Relaxed structures from a DFT study of interstitial As at the 30° Shockley partial in Si (Fd-3m)

They can include metastable forms and reference structures, such as a clean host or a free molecule. Learned potentials proposed many of the starting structures, and made any amorphous part.

The defect in the perfect supercell (AsSi576, charge +1), relaxed in r2SCAN:
577
Lattice="20.0042 -18.8602 0 20.0042 18.8602 0 0 0 15.3993" pbc="T T T"
Si 20.007 -16.497 0.004
Si 22.23 -15.714 0.004
Si 15.561 -13.353 0.003
Si 22.227 -13.357 0.004
Si 17.785 -12.57 0.003
Si 24.449 -12.573 0.004
Si 11.116 -10.212 0.003
Si 17.783 -10.213 0.003
Si 24.436 -10.215 0.007
Si 13.338 -9.428 0.003
Si 20.005 -9.428 0.002
Si 26.656 -9.435 0.018
Si 13.337 -7.071 0.003
Si 19.999 -7.071 0.004
Si 26.642 -7.076 0.01
Si 8.894 -6.286 0.003
Si 15.559 -6.287 0.002
Si 22.218 -6.284 0.006
Si 8.893 -3.929 0.003
Si 15.561 -3.93 0.003
Si 22.225 -3.926 0.003
Si 28.883 -3.899 0.012
Si 4.45 -3.141 0.003
Si 11.116 -3.145 0.003
Si 17.783 -3.143 0.003
Si 24.447 -3.135 0.005
Si 31.114 -3.124 0.025
Si 4.449 -0.785 0.003
Si 11.116 -0.789 0.004
Si 17.784 -0.786 0.003
Si 24.447 -0.778 0.005
Si 31.109 -0.769 0.006
Si 37.795 -0.775 0.012
Si 0.011 0.006 0.004
Si 6.672 0 0.003
Si 13.341 -0.01 0.006
Si 20.005 0.002 0.003
Si 26.667 0.015 0.008
Si 33.333 0.007 0.021
Si 13.344 2.345 0.009
Si 6.67 2.357 0.004
Si 20.006 2.36 0.003
Si 26.67 2.37 0.005
Si 33.344 2.369 0.001
Si 8.894 3.138 0.005
Si 15.564 3.138 0.005
Si 22.228 3.147 0.003
Si 35.567 3.15 0.005
Si 28.893 3.152 0.004
Si 8.893 5.495 0.007
Si 15.566 5.494 0.006
Si 22.23 5.504 0.003
Si 28.896 5.508 0.003
Si 11.119 6.268 0.01
Si 17.787 6.286 0.004
Si 24.451 6.293 0.002
Si 31.119 6.291 0.003
Si 11.148 8.625 0.043
Si 17.797 8.644 0.008
Si 24.454 8.649 0.002
Si 13.36 9.429 0.005
Si 20.016 9.43 0.006
Si 26.676 9.434 0.003
Si 13.354 11.788 0.027
Si 20.011 11.787 0.003
Si 26.676 11.79 0.002
Si 15.574 12.556 0.001
Si 22.232 12.575 0.002
Si 22.232 14.932 0.004
Si 28.843 -6.248 0.083
Si 35.599 -3.947 0.056
Si 18.897 -15.712 1.929
Si 18.894 -13.355 1.929
Si 25.561 -13.359 1.928
Si 14.449 -12.57 1.928
Si 21.116 -12.571 1.929
Si 14.448 -10.213 1.927
Si 21.11 -10.214 1.93
Si 27.783 -10.218 1.931
Si 10.005 -9.427 1.928
Si 16.671 -9.429 1.927
Si 23.331 -9.428 1.932
Si 10.004 -7.071 1.928
Si 16.667 -7.072 1.927
Si 23.325 -7.07 1.932
Si 30.008 -7.076 1.947
Si 12.226 -6.286 1.928
Si 18.888 -6.285 1.928
Si 25.545 -6.283 1.935
Si 32.229 -6.287 1.936
Si 5.56 -3.928 1.928
Si 12.227 -3.93 1.928
Si 18.893 -3.928 1.927
Si 25.557 -3.924 1.928
Si 32.225 -3.931 1.938
Si 7.783 -3.143 1.928
Si 14.451 -3.148 1.929
Si 21.114 -3.139 1.928
Si 27.776 -3.121 1.939
Si 34.441 -3.13 1.941
Si 1.117 -0.782 1.93
Si 7.783 -0.786 1.928
Si 14.453 -0.793 1.929
Si 21.115 -0.782 1.928
Si 27.777 -0.767 1.934
Si 34.459 -0.775 1.937
Si 3.34 0.003 1.928
Si 10.006 -0.003 1.929
Si 16.673 -0.002 1.929
Si 23.336 0.007 1.929
Si 30.001 0.013 1.935
Si 36.681 0.009 1.934
Si 3.337 2.36 1.928
Si 10.006 2.354 1.93
Si 16.675 2.355 1.929
Si 23.338 2.364 1.928
Si 30.005 2.368 1.929
Si 36.678 2.365 1.93
Si 5.56 3.144 1.928
Si 12.231 3.134 1.931
Si 18.896 3.144 1.928
Si 32.23 3.148 1.93
Si 25.558 3.155 1.928
Si 12.233 5.491 1.933
Si 18.898 5.501 1.928
Si 25.561 5.51 1.928
Si 32.232 5.506 1.927
Si 7.781 6.285 1.929
Si 14.453 6.284 1.928
Si 21.12 6.289 1.928
Si 27.785 6.293 1.928
Si 14.46 8.643 1.932
Si 21.127 8.646 1.929
Si 27.787 8.649 1.928
Si 10 9.428 1.937
Si 16.681 9.431 1.929
Si 23.346 9.434 1.928
Si 16.687 11.791 1.937
Si 23.344 11.79 1.927
Si 18.906 12.574 1.93
Si 25.566 12.576 1.927
Si 18.898 14.93 1.933
Si 21.121 15.721 1.926
Si 20.008 -16.498 3.853
Si 22.23 -15.714 3.853
Si 15.56 -13.354 3.853
Si 22.228 -13.357 3.853
Si 17.782 -12.57 3.853
Si 24.451 -12.572 3.853
Si 11.116 -10.213 3.852
Si 17.778 -10.214 3.853
Si 24.447 -10.215 3.853
Si 13.338 -9.428 3.853
Si 19.999 -9.428 3.853
Si 26.672 -9.43 3.853
Si 13.336 -7.072 3.853
Si 19.995 -7.071 3.853
Si 26.666 -7.073 3.853
Si 8.893 -6.285 3.853
Si 15.558 -6.288 3.853
Si 22.214 -6.282 3.853
Si 28.888 -6.284 3.854
Si 8.893 -3.929 3.853
Si 15.562 -3.933 3.853
Si 22.224 -3.925 3.853
Si 28.892 -3.924 3.854
Si 35.572 -3.93 3.856
Si 4.449 -3.14 3.852
Si 11.116 -3.145 3.853
Si 17.783 -3.144 3.853
Si 24.446 -3.136 3.853
Si 31.113 -3.135 3.858
Si 4.45 -0.784 3.853
Si 11.117 -0.789 3.853
Si 17.784 -0.787 3.853
Si 24.447 -0.779 3.853
Si 31.117 -0.778 3.855
Si 37.792 -0.781 3.856
Si 0.006 0.005 3.854
Si 6.672 0.001 3.853
Si 13.341 -0.008 3.853
Si 20.005 0.002 3.853
Si 26.665 0.02 3.854
Si 33.338 0.008 3.858
Si 13.344 2.348 3.852
Si 6.671 2.358 3.853
Si 20.007 2.36 3.853
Si 26.669 2.374 3.853
Si 33.343 2.365 3.854
Si 8.894 3.141 3.853
Si 15.563 3.141 3.853
Si 22.228 3.148 3.853
Si 35.565 3.149 3.854
Si 28.893 3.153 3.854
Si 8.894 5.499 3.853
Si 15.565 5.499 3.853
Si 22.23 5.505 3.853
Si 28.896 5.509 3.853
Si 11.117 6.283 3.853
Si 17.787 6.288 3.852
Si 24.451 6.294 3.853
Si 31.119 6.29 3.852
Si 11.119 8.643 3.853
Si 17.794 8.646 3.852
Si 24.456 8.65 3.853
Si 13.342 9.429 3.853
Si 20.015 9.432 3.852
Si 26.678 9.434 3.853
Si 13.34 11.787 3.856
Si 20.018 11.789 3.854
Si 26.675 11.791 3.853
Si 15.563 12.574 3.854
Si 22.237 12.577 3.853
Si 22.231 14.933 3.852
Si 17.787 15.723 3.855
Si 18.896 -15.713 5.777
Si 18.894 -13.356 5.777
Si 25.562 -13.359 5.778
Si 14.449 -12.569 5.778
Si 21.116 -12.571 5.777
Si 14.448 -10.213 5.778
Si 21.111 -10.214 5.776
Si 27.784 -10.218 5.776
Si 10.006 -9.428 5.778
Si 16.671 -9.428 5.779
Si 23.331 -9.428 5.774
Si 10.004 -7.071 5.778
Si 16.668 -7.072 5.778
Si 23.325 -7.071 5.773
Si 30.011 -7.075 5.76
Si 12.226 -6.287 5.778
Si 18.888 -6.285 5.778
Si 25.544 -6.283 5.771
Si 32.23 -6.283 5.775
Si 5.558 -3.927 5.778
Si 12.227 -3.93 5.778
Si 18.894 -3.928 5.778
Si 25.556 -3.924 5.777
Si 32.23 -3.926 5.777
Si 7.781 -3.143 5.778
Si 14.451 -3.148 5.777
Si 21.116 -3.14 5.779
Si 27.773 -3.122 5.769
Si 34.452 -3.137 5.778
Si 1.117 -0.783 5.777
Si 7.782 -0.786 5.777
Si 14.453 -0.793 5.776
Si 21.116 -0.782 5.778
Si 27.778 -0.768 5.773
Si 34.456 -0.781 5.778
Si 3.339 0.003 5.777
Si 10.006 -0.003 5.777
Si 16.673 -0.002 5.777
Si 23.337 0.006 5.778
Si 30.003 0.012 5.776
Si 36.678 0.006 5.778
Si 3.337 2.36 5.777
Si 10.006 2.353 5.776
Si 16.675 2.355 5.776
Si 23.339 2.363 5.778
Si 30.006 2.367 5.777
Si 36.678 2.363 5.778
Si 5.56 3.144 5.777
Si 12.231 3.133 5.774
Si 18.896 3.145 5.778
Si 25.559 3.155 5.779
Si 32.229 3.15 5.778
Si 12.233 5.49 5.772
Si 18.897 5.503 5.778
Si 25.562 5.51 5.778
Si 32.231 5.507 5.778
Si 7.781 6.285 5.777
Si 14.453 6.284 5.777
Si 21.119 6.29 5.778
Si 27.785 6.292 5.778
Si 14.461 8.643 5.774
Si 21.126 8.647 5.777
Si 27.787 8.649 5.778
Si 10.001 9.429 5.769
Si 16.682 9.431 5.774
Si 23.346 9.434 5.777
Si 16.686 11.788 5.773
Si 23.343 11.791 5.779
Si 18.904 12.576 5.775
Si 25.565 12.576 5.779
Si 18.9 14.932 5.777
Si 21.121 15.721 5.777
Si 28.842 -6.248 7.622
Si 20.008 -16.498 7.702
Si 22.23 -15.715 7.702
Si 15.562 -13.354 7.702
Si 22.227 -13.357 7.702
Si 17.784 -12.57 7.702
Si 24.449 -12.573 7.702
Si 11.116 -10.213 7.704
Si 17.783 -10.213 7.703
Si 24.437 -10.215 7.699
Si 13.338 -9.428 7.703
Si 20.006 -9.428 7.704
Si 26.657 -9.434 7.689
Si 13.337 -7.071 7.703
Si 19.999 -7.071 7.701
Si 26.642 -7.076 7.695
Si 8.893 -6.286 7.703
Si 15.559 -6.287 7.704
Si 22.219 -6.284 7.7
Si 8.893 -3.929 7.702
Si 15.561 -3.93 7.703
Si 22.227 -3.926 7.703
Si 28.886 -3.898 7.691
Si 35.574 -3.93 7.699
Si 4.447 -3.141 7.703
Si 11.116 -3.145 7.702
Si 17.783 -3.143 7.703
Si 24.449 -3.135 7.702
Si 31.115 -3.13 7.694
Si 4.448 -0.785 7.702
Si 11.116 -0.789 7.702
Si 17.784 -0.786 7.703
Si 24.449 -0.778 7.702
Si 31.117 -0.775 7.699
Si 37.793 -0.781 7.699
Si 0.006 0.005 7.701
Si 6.671 0 7.702
Si 13.341 -0.01 7.699
Si 20.005 0.003 7.703
Si 26.669 0.014 7.7
Si 33.34 0.009 7.698
Si 13.344 2.345 7.696
Si 6.67 2.357 7.702
Si 20.006 2.36 7.703
Si 26.671 2.369 7.702
Si 33.344 2.365 7.701
Si 8.894 3.138 7.7
Si 15.564 3.138 7.7
Si 22.228 3.147 7.703
Si 35.566 3.15 7.701
Si 28.895 3.151 7.702
Si 8.893 5.495 7.699
Si 15.565 5.495 7.7
Si 22.23 5.504 7.703
Si 28.897 5.507 7.703
Si 11.12 6.267 7.694
Si 17.786 6.288 7.703
Si 24.451 6.293 7.703
Si 31.12 6.29 7.703
Si 11.151 8.623 7.66
Si 17.796 8.647 7.698
Si 24.454 8.649 7.703
Si 13.361 9.433 7.699
Si 20.015 9.432 7.7
Si 26.676 9.434 7.703
Si 13.359 11.791 7.683
Si 20.008 11.789 7.703
Si 26.675 11.79 7.703
Si 15.576 12.573 7.696
Si 22.23 12.576 7.704
Si 22.228 14.933 7.703
Si 17.788 15.723 7.7
Si 30.027 -6.99 9.506
Si 18.9 -15.709 9.626
Si 18.897 -13.353 9.627
Si 25.553 -13.368 9.628
Si 14.45 -12.569 9.627
Si 21.119 -12.569 9.627
Si 14.45 -10.212 9.628
Si 21.118 -10.213 9.629
Si 27.752 -10.24 9.609
Si 10.005 -9.428 9.628
Si 16.672 -9.428 9.628
Si 23.341 -9.429 9.632
Si 10.004 -7.071 9.628
Si 16.67 -7.072 9.628
Si 23.326 -7.072 9.623
Si 12.226 -6.286 9.628
Si 18.892 -6.285 9.628
Si 25.541 -6.277 9.621
Si 32.252 -6.257 9.586
Si 5.559 -3.929 9.627
Si 12.227 -3.929 9.627
Si 18.894 -3.928 9.628
Si 25.559 -3.922 9.628
Si 32.24 -3.91 9.612
Si 7.782 -3.144 9.627
Si 14.45 -3.145 9.628
Si 21.116 -3.14 9.628
Si 27.779 -3.124 9.62
Si 34.452 -3.119 9.616
Si 1.114 -0.785 9.626
Si 7.781 -0.788 9.627
Si 14.451 -0.789 9.627
Si 21.116 -0.783 9.628
Si 27.78 -0.77 9.624
Si 34.466 -0.767 9.619
Si 3.336 -0.001 9.627
Si 10.004 -0.004 9.627
Si 16.673 -0.001 9.627
Si 23.338 0.005 9.627
Si 30.005 0.01 9.623
Si 36.685 0.015 9.622
Si 3.333 2.355 9.627
Si 10.003 2.353 9.626
Si 16.674 2.356 9.627
Si 23.339 2.362 9.628
Si 30.007 2.366 9.628
Si 36.682 2.37 9.626
Si 5.555 3.137 9.627
Si 12.231 3.123 9.619
Si 18.895 3.144 9.627
Si 32.231 3.148 9.626
Si 25.56 3.151 9.628
Si 12.24 5.474 9.609
Si 18.897 5.502 9.627
Si 25.562 5.507 9.628
Si 32.232 5.506 9.629
Si 7.77 6.268 9.62
Si 14.456 6.278 9.625
Si 21.119 6.289 9.627
Si 27.785 6.292 9.628
Si 14.477 8.633 9.615
Si 21.122 8.646 9.626
Si 27.787 8.648 9.628
Si 9.962 9.376 9.561
Si 16.688 9.434 9.623
Si 23.343 9.433 9.628
Si 16.669 11.793 9.631
Si 23.342 11.79 9.627
Si 18.893 12.572 9.63
Si 25.564 12.575 9.627
Si 18.895 14.928 9.623
Si 21.117 15.719 9.629
Si 28.819 -6.237 11.549
Si 35.595 -3.961 11.498
Si 31.135 -3.119 11.536
Si 37.793 -0.778 11.544
Si 33.337 0.013 11.535
Si 13.26 11.754 11.544
Si 20.008 -16.498 11.551
Si 22.231 -15.714 11.552
Si 15.563 -13.351 11.552
Si 22.23 -13.355 11.552
Si 17.786 -12.569 11.552
Si 24.451 -12.568 11.552
Si 11.116 -10.212 11.552
Si 17.784 -10.212 11.552
Si 24.468 -10.208 11.552
Si 13.338 -9.428 11.552
Si 20.006 -9.428 11.552
Si 26.702 -9.419 11.553
Si 30.167 -8.204 11.554
Si 13.337 -7.071 11.552
Si 20.002 -7.07 11.552
Si 26.628 -7.063 11.553
Si 8.893 -6.285 11.552
Si 15.56 -6.286 11.552
Si 22.223 -6.284 11.552
Si 8.893 -3.929 11.552
Si 15.561 -3.93 11.552
Si 22.226 -3.927 11.552
Si 28.899 -3.87 11.557
Si 4.448 -3.144 11.552
Si 11.116 -3.144 11.552
Si 17.783 -3.143 11.552
Si 24.448 -3.137 11.552
Si 4.445 -0.789 11.552
Si 11.116 -0.787 11.552
Si 17.784 -0.786 11.552
Si 24.448 -0.78 11.553
Si 31.116 -0.767 11.553
Si 0.009 0.005 11.552
Si 6.668 -0.007 11.552
Si 13.34 -0.005 11.552
Si 20.005 0.002 11.552
Si 26.67 0.009 11.552
Si 6.663 2.347 11.552
Si 13.341 2.352 11.552
Si 20.006 2.36 11.552
Si 26.671 2.366 11.553
Si 33.347 2.373 11.556
Si 8.885 3.127 11.552
Si 15.562 3.139 11.552
Si 22.228 3.147 11.552
Si 28.894 3.15 11.552
Si 35.569 3.153 11.55
Si 8.868 5.48 11.553
Si 15.565 5.496 11.552
Si 22.23 5.504 11.552
Si 28.896 5.507 11.552
Si 11.115 6.174 11.552
Si 17.786 6.286 11.552
Si 24.451 6.292 11.552
Si 31.119 6.291 11.552
Si 11.214 8.519 11.55
Si 17.79 8.644 11.551
Si 24.454 8.648 11.552
Si 13.388 9.393 11.551
Si 20.011 9.429 11.552
Si 26.676 9.433 11.552
Si 20.01 11.786 11.55
Si 26.675 11.79 11.552
Si 15.515 12.541 11.557
Si 22.231 12.574 11.552
Si 22.23 14.93 11.551
Si 17.798 15.725 11.558
Si 18.9 -15.712 13.477
Si 18.895 -13.355 13.477
Si 25.552 -13.368 13.476
Si 14.45 -12.569 13.477
Si 21.118 -12.571 13.477
Si 14.45 -10.212 13.477
Si 21.118 -10.214 13.476
Si 27.749 -10.242 13.498
Si 10.005 -9.428 13.477
Si 16.672 -9.428 13.477
Si 23.34 -9.43 13.473
Si 10.004 -7.071 13.477
Si 16.67 -7.071 13.477
Si 23.325 -7.072 13.482
Si 12.226 -6.286 13.477
Si 18.892 -6.285 13.477
Si 25.54 -6.277 13.484
Si 32.261 -6.272 13.512
Si 5.559 -3.929 13.477
Si 12.227 -3.929 13.477
Si 18.894 -3.928 13.477
Si 25.556 -3.921 13.479
Si 32.187 -3.929 13.488
Si 7.782 -3.144 13.478
Si 14.45 -3.145 13.477
Si 21.116 -3.14 13.477
Si 27.773 -3.121 13.486
As 34.465 -3.126 13.474
Si 1.115 -0.785 13.477
Si 7.781 -0.788 13.478
Si 14.451 -0.789 13.477
Si 21.116 -0.783 13.477
Si 27.777 -0.769 13.483
Si 34.462 -0.706 13.478
Si 3.337 -0.001 13.477
Si 10.004 -0.004 13.478
Si 16.673 -0.001 13.477
Si 23.338 0.005 13.478
Si 30.001 0.012 13.478
Si 36.703 0.011 13.477
Si 3.333 2.355 13.478
Si 10.003 2.353 13.479
Si 16.674 2.356 13.478
Si 23.339 2.362 13.477
Si 30.005 2.368 13.478
Si 36.677 2.371 13.477
Si 5.555 3.136 13.478
Si 12.231 3.123 13.485
Si 18.895 3.144 13.477
Si 25.56 3.151 13.477
Si 32.228 3.151 13.478
Si 12.24 5.474 13.495
Si 18.897 5.502 13.477
Si 25.562 5.507 13.477
Si 32.231 5.508 13.478
Si 7.77 6.267 13.486
Si 14.456 6.277 13.48
Si 21.119 6.289 13.477
Si 27.785 6.292 13.477
Si 14.477 8.632 13.487
Si 21.122 8.646 13.477
Si 27.787 8.648 13.477
Si 9.958 9.375 13.541
Si 16.69 9.427 13.483
Si 23.343 9.433 13.477
Si 16.676 11.784 13.467
Si 23.342 11.79 13.477
Si 18.897 12.569 13.475
Si 25.564 12.575 13.477
Si 18.904 14.925 13.477
Si 21.124 15.719 13.477
Si 30.025 -6.984 13.593
Si 17.804 15.73 15.397
